| Compound | Functional | Shortest distance across [Å] | Interface dipole [eV] |
|---|---|---|---|
| cubic erbium antimonide (100)/orthorhombic perovskite barium titanate (100) interface | r2SCAN+rVV10 | 2.10 | -0.03 |